{"compound": "W(110) (clean surface)", "system": "reaction Mo(CO)6 → Mo(CO)5* + CO* at a full inhibitor layer of 1,2,4-triazole (bound by triazole → C2H3N3*; 2.7 per nm²), less one molecule per cell,, 1.48 nm² periodic slab model", "method": "r2SCAN+rVV10", "remark": "an unconfirmed saddle", "Bader charge of the reacting Mo atom at the transition state [e]": 1.28, "Bader charge of the reacting C atom at the transition state [e]": 0.44}
{"compound": "clean molybdenum (110) surface", "system": "reaction SiH4 → SiH3* + H* (dissociative adsorption), 1.12 nm² simulation cell", "method": "r2SCAN+rVV10", "Bader charge of the reacting Mo atom at the transition state [e]": 0.14, "Bader charge of the reacting Si atom at the transition state [e]": 1.53, "Bader charge of the reacting H atom at the transition state [e]": -0.46}